optB88-vdW//rev-vdW-DF2 run on AlH2(Me-amd) adsorbed on Al-terminated RuAl(100), Me-amd: N,N'-dimethylacetamidinate (remark: the same calculation in rev-vdW-DF2 missed its lab check on binding energies) finished: ΔG_ads (harmonic approximation, 400 °C, 10 Pa) = -0.29 eV
rev-vdW-DF2 run on AlH3(N(CH3)3) adsorbed on Al-terminated Ni2Al3(10-11) (remark: this method missed its lab check on binding energies) finished: ΔG_ads (harmonic approximation, 200 °C, 10 Pa) = -0.67 eV, ΔG_ads (harmonic approximation, 300 °C, 10 Pa) = -0.39 eV, ΔG_ads (harmonic approximation, 400 °C, 10 Pa) = -0.11 eV
optB88-vdW//rev-vdW-DF2 run on Al(N(CH3)2)2(iPr-amd) adsorbed on Al/Cu-terminated η2-CuAl(001) (axes b < c < a), iPr-amd: N,N'-diisopropylacetamidinate (remark: the same calculation in rev-vdW-DF2 missed its lab check on binding energies) finished: ΔG_ads (harmonic approximation, 200 °C, 10 Pa) = -0.92 eV, ΔG_ads (harmonic approximation, 300 °C, 10 Pa) = -0.55 eV, ΔG_ads (harmonic approximation, 400 °C, 10 Pa) = -0.19 eV
RPBE//rev-vdW-DF2 run on MoO2I on a tetragonal MoSi2(110) surface terminated by both Mo and Si atoms (remark: the same calculation in rev-vdW-DF2 missed its lab check on binding energies) finished: ΔG_ads (harmonic approximation, 200 °C, 10 Pa) = -1.83 eV, ΔG_ads (harmonic approximation, 300 °C, 10 Pa) = -1.53 eV, ΔG_ads (harmonic approximation, 400 °C, 10 Pa) = -1.23 eV
optB88-vdW//rev-vdW-DF2 run on AlFI2 on Al-terminated D0₂₃-ZrAl3(110) (remark: the same calculation in rev-vdW-DF2 missed its lab check on binding energies) finished: ΔG_ads (harmonic approximation, 200 °C, 10 Pa) = -1.22 eV, ΔG_ads (harmonic approximation, 300 °C, 10 Pa) = -0.95 eV, ΔG_ads (harmonic approximation, 400 °C, 10 Pa) = -0.68 eV
rev-vdW-DF2 run on BH2F on Rh(100) (remark: this method missed its lab check on binding energies; some starts fell apart, so it may be short-lived) finished: ΔG_ads (harmonic approximation, 200 °C, 10 Pa) = 0.82 eV, ΔG_ads (harmonic approximation, 300 °C, 10 Pa) = 0.99 eV, ΔG_ads (harmonic approximation, 400 °C, 10 Pa) = 1.17 eV
rev-vdW-DF2 run on Hdmap adsorbed on Al/Cu-terminated θ-CuAl2(101), Hdmap: 1-dimethylamino-2-propanol (remark: this method missed its lab check on binding energies) finished: ΔG_ads (harmonic approximation, 200 °C, 10 Pa) = 0.00 eV, ΔG_ads (harmonic approximation, 300 °C, 10 Pa) = 0.28 eV, ΔG_ads (harmonic approximation, 400 °C, 10 Pa) = 0.56 eV
r2SCAN+rVV10//rev-vdW-DF2 run on Ru(acac)2(CO)2 adsorbed on Ru(10-11), acac: acetylacetonate (remark: the same calculation in rev-vdW-DF2 missed its lab check on binding energies) finished: ΔG_ads (harmonic approximation, 200 °C, 10 Pa) = -3.89 eV, ΔG_ads (harmonic approximation, 300 °C, 10 Pa) = -3.51 eV, ΔG_ads (harmonic approximation, 400 °C, 10 Pa) = -3.14 eV
optB88-vdW//rev-vdW-DF2 run on Mo(CO)6 adsorbed on Si-terminated Mo5Si3(110) (remark: the same calculation in rev-vdW-DF2 missed its lab check on binding energies) finished: ΔG_ads (harmonic approximation, 200 °C, 10 Pa) = 0.75 eV, ΔG_ads (harmonic approximation, 300 °C, 10 Pa) = 0.99 eV, ΔG_ads (harmonic approximation, 400 °C, 10 Pa) = 1.23 eV